Calculated properties

crystal  system  theory  remark  E_pot − E_pot(slab at rest, projectile at ∞) [eV]
pristine platinum (111) surface  one impact of a neutral 6.8 eV Xe atom, θi = 45° from the normal, impact parameters b1 = 1.08 Å and b2 = 1.87 Å (both top-layer Pt), Ts = 0 K, at F_max on the projectile  r2SCAN meta-GGA  not checked against measurements; one trajectory, not a mean  2.86